r2SCAN gives W at the Σ7 (321)[-111] symmetric tilt grain boundary in fcc Cu (substituting for Cu 3.0 Å from the boundary plane, one solute atom per 0.96 nm²) (remark: this method missed its lab check) an E_seg vs. substitutional solute in bulk Cu (E_seg < 0: segregation favored) of -0.36 eV.